DFT results

At the r2SCAN level, Co3Ni12Ga (space group P4/mmm, No. 123) shows an electron occupation of the 3d subshell per cobalt atom of 7.7, a normalized first moment of the occupied Co 3d projected density of states about EF of -3.02 eV, an electron occupation of the 3d subshell per nickel atom of 8.8, a normalized first moment of the occupied Ni 3d projected density of states about EF of -2.41 eV, an electron occupation of the 4s subshell per gallium atom of 1.3 and a normalized first moment of the occupied Ga 4s projected density of states about EF of -7.73 eV.